Computed values

Crystal	Symmetry	Case	Theory	Electronic DOS in a window of about ±0.2 eV centered on the Fermi energy [states/eV per atom]	ΔE vs. the undeformed cell [meV per atom]	Shearing stress [GPa]
NbSiP	P4/nmm	+4.5% shear strain between [001] and [110]	vdW-DF-C09	0.189	5.268	3.154